DFT results

RPBE//r2SCAN+rVV10 gives the reaction O-H* + Y(MeCp)3 → O-Y(MeCp)2* + MeCpH (first ligand exchange) on α-cristobalite SiO2(101) with 4.9 single silanols per nm² (1.63 nm² cell) (remark: not checked against measurements) a ΔE_ads before reaction (negative if bound) of 0.25 eV, a reaction energy from separated reactants to separated products of -0.18 eV, a reaction energy from separated reactants to separated products, best site found of -0.36 eV, a reaction energy ΔE, separated reactants → adsorbed products (before desorption) of -0.27 eV and an energy required to desorb the gaseous product of 0.08 eV.